Si$_6$Ge$_5$C (#157) / HSE06 / highest phonon frequency at q = 0 for the cell used in the calculation: 696.8 cm⁻¹ / ΔH$_{mix}$ relative to SiC (P63mc) and SiGe (P63mc): 121.8 meV atom⁻¹
SrZnSi (#194) / PBEsol / V/N: 23.1 A^3/atom
Ca4Ni (Pm-3m) / SCAN+rVV10 / V/N: 34.2 A^3/atom
Mg$_2$ZnO$_3$ (#71) / AFQMC / cohesive energy (E$_{coh}$): 4.686 eV/atom
HfZn$_2$Sb (#119) / PBEsol / orientation-averaged ρλ product: 16.44 10⁻¹⁶ Ω m² / product of resistivity and electron mean free path in the ab plane: 14.53 10⁻¹⁶ Ω m² / ρλ along the c-axis: 22.30 10⁻¹⁶ Ω m² / ν (Hill average): 0.250 / polycrystalline longitudinal elastic wave velocity v$_l$: 4.376 km/s / speed of sound (shear waves, polycrystal): 2.525 km/s
Ta$_2$Si$_3$C$_4$Ge (#119), biaxial ε$_∥$ = -1.5%, (110) plane / HSE06 / calculated E$_g$: 0.00 eV
CuAl$_6$ (#12) / r²SCAN / DOS within ~0.2 eV of E$_F$: 0.353 states/eV per atom
PbGe$_7$ (#115) / GFN1-xTB (tight binding) / V/N: 26.2 A^3/atom
Ga2S2Te (Cc), +3% uniaxial strain along [100] / r²SCAN / V/N: 26.6 A^3/atom
InGaNSb (#31) / HSE06 (remark: doubtful: it includes the strain energy of another functional's geometry) / E$_{form}$: -0.05 eV/atom
TaRuVN3 (P3) / r²SCAN / DOS within ~0.4 eV of E$_F$: 0.529 states/eV per atom
Nb$_2$NiAl$_8$ (#123) / r²SCAN / intrinsic resistivity at 300 K: 38.9 μΩ-cm